First-principles data

r²SCAN+rVV10 run on lanthanum iridium bismuth oxide La₃IrBiO in P2₁/m finished: C11 = 71.7 GPa, C12 = 45.7 GPa, C13 = 35.5 GPa, C22 = 110 GPa, C23 = 33.0 GPa, C33 = 91.3 GPa
r²SCAN+rVV10 run on C₁₁H₁₂FIN₄O₃ in P1 finished: C24 = -2.5 GPa, C25 = -1.8 GPa, C26 = 2.1 GPa, C34 = -1.0 GPa, C35 = 11.9 GPa, C36 = 2.5 GPa
r²SCAN run on HfPdAgIn intermetallic in F4̄3m finished: C11 = 149 GPa, C12 = 137 GPa, C44 = 74.1 GPa
r²SCAN run on LaCuZn₂Ga intermetallic in Imm2 finished: C44 = 48.1 GPa, C55 = 50.7 GPa, C66 = 20.7 GPa
r²SCAN run on SrCa₆Rh intermetallic in C2/c finished: C11 = 35.2 GPa, C12 = 7.0 GPa, C13 = 9.6 GPa, C22 = 32.5 GPa, C23 = 10.4 GPa, C33 = 30.6 GPa
r²SCAN run on Ba₂Pt₅Au₅ intermetallic in Pmmm finished: C11 = 245 GPa, C12 = 101 GPa, C13 = 91.9 GPa, C22 = 194 GPa, C23 = 86.0 GPa, C33 = 185 GPa
r²SCAN run on Na3OsO4(OH)2 in P21/m finished: C11 = 72.1 GPa, C12 = 29.9 GPa, C13 = 34.8 GPa, C22 = 59.6 GPa, C23 = 23.7 GPa, C33 = 101 GPa
r²SCAN+rVV10 run on LiBH₄·H₂O in P2₁/c finished: C11 = 23.7 GPa, C12 = 12.1 GPa, C13 = 13.0 GPa, C22 = 21.5 GPa, C23 = 8.5 GPa, C33 = 18.4 GPa
r²SCAN run on Sr₂AuIn₇ intermetallic in P4mm finished: C11 = 64.8 GPa, C12 = 38.9 GPa, C13 = 34.6 GPa, C33 = 90.8 GPa, C44 = 16.3 GPa, C66 = 21.3 GPa
r²SCAN run on Mg₉In₄ intermetallic in I4/m finished: C16 = -2.1 GPa
r²SCAN run on Nb₃Ru₃Ir₂ intermetallic in Pmmm finished: C11 = 424 GPa, C12 = 243 GPa, C13 = 195 GPa, C22 = 382 GPa, C23 = 209 GPa, C33 = 391 GPa
r²SCAN run on Y3Cu2Al4 in C2/m finished: C11 = 162 GPa, C12 = 51.7 GPa, C13 = 31.2 GPa, C22 = 169 GPa, C23 = 49.4 GPa, C33 = 143 GPa
r²SCAN run on VMn₂Co₅ intermetallic in I4/mmm finished: C11 = 327 GPa, C12 = 67.8 GPa, C13 = 116 GPa, C33 = 243 GPa, C44 = 136 GPa, C66 = 79.7 GPa
r²SCAN+U run on Fe₃Al₂Si₃O₁₂ in Cc finished: C46 = 0.1 GPa
r²SCAN run on ZrPdZn₂ intermetallic in Pmmn finished: C44 = 84.3 GPa, C55 = 12.3 GPa, C66 = 59.3 GPa
r²SCAN run on SrPt₅Al₂ intermetallic in Immm finished: C11 = 199 GPa, C12 = 111 GPa, C13 = 105 GPa, C22 = 277 GPa, C23 = 111 GPa, C33 = 200 GPa